Computed values

Within r2SCAN+rVV10, orthorhombic Ba<sub>2</sub>SnSe<sub>3</sub>F<sub>2</sub> in Pnma is found to have an EFG tensor eigenvalue V<sub>zz</sub> for Ba of 4.98 ×10²¹ V/m², an EFG asymmetry parameter η at the Ba site of 0.11, a Ba quadrupolar coupling magnitude of 28.4 MHz, a max. NQR freq. (Ba) of 14.2 MHz, an EFG tensor eigenvalue V<sub>zz</sub> for Sn of -13.0 ×10²¹ V/m² and an EFG asymmetry parameter η at the Sn site of 0.27.